Calculated properties

## cubic Be5Zn (F-43m, cubic)
LDA results
bulk modulus: 128 GPa

## orthorhombic CrNi5 (Cmmm, orthorhombic)
MACE-MPA-0 (machine-learned potential) results
bulk modulus: 208 GPa